Computed values

With HSE06, we obtain for NiBaF6 (R-3m, rhombohedral) a computed smallest direct gap of 4.210 eV.
Calculations on the (010) surface of Ga2SSeTe (Cm) (9.7 Å film) with HISS yield a computed smallest direct gap of 2.819 eV.